Calculated properties

Task: estimate the PBE result for ZrHf3Se2S2Te4 in Cm, monoclinic (remark: doubtful: it includes the strain energy of another functional's geometry).
Answer: Hf3ZrSe4Te4–Hf3ZrS4Te4 mixing energy (Cm endmembers as reference) 0.147 meV/atom